Within RPBE, the C-C pair (C_B–C_N) in h-BN (space group P6_3/mmc) (C2v center of charge 0, computed at the host's experimental unit-cell dimensions) is found to have a bond length C-C (at the defect) of 1.376 Å.